Task: estimate the HISS result for a zirconium–oxygen divacancy (V_Zr–V_O) in ordered Hf0.5Zr0.5O2 [Pc] (1Hf+2Zr-coordinated O site (mean 2.11 Å), net spin polarization 0 μB in the 0 charge state and 1 μB in the -1 charge state) (remark: one charge is never the lowest (negative U); this method missed its lab check).
Answer: acceptor ionization energy (0/-) 2.21 eV and (0/-) level's depth below the conduction band minimum 4.29 eV

Q: What does DD-r2SCAN give for the N interstitial in baddeleyite (ZrO2) (spin magnetic moments of 1 and 0 μB in charge states +2 and +1, respectively)?
A: The (2+/+) level relative to the valence band maximum is 2.53 eV and the (2+/+) level's depth below the conduction band minimum is 3.48 eV.

Task: estimate the HSE06 hybrid DFT result for a Li–Al defect pair (Li_Ga–Al_Ga) in wurtzite GaN (spin magnetic moments of 3 and 2 μB in charge states +1 and 0, respectively) (remark: the same atoms are lower as another defect; the spin is unsure).
Answer: (+/0) level relative to the valence band maximum 0.05 eV and donor ionization energy (+/0) 3.16 eV

Q: What does DD-RSH-CAM give for Hf incorporated on the In sublattice in ordered In0.5Al0.5P [P-4m2] (remark: spin-orbit coupling matters here, and is left out; less sure for a partly filled d or f shell; this method missed its lab check)?
A: The (+/0) level relative to the valence band maximum is 1.84 eV and the donor ionization energy (+/0) is 0.54 eV.